DFT results

Formula; Symmetry; System; Theory; Remark; Result
Cd2 Se1 Te1; P-4m2; vanadium-on-Cd substitution; r²SCAN+rVV10 with HSE06 band edges; further charges may be stable; PL FWHM (300 K, hole capture, initial charge 0) 0.29 eV
Sr2CoWO6; P21/c; (10-1) surface, ending in O over O and O, from the bulk band edges; HSE06; -; VBM depth below vacuum 6.38 eV
barium indium iridium oxide Ba4InIr3O12; C2/m; (20-1) slab, a half-occupied layer of In termination above Ba; r2SCAN; -; mean in-plane tensile surface stress 0.1 N/m
ZB gallium arsenide; -; Cu_Ga-Va_As; HSE06; shallow levels aren't counted; highest stable charge state 1 e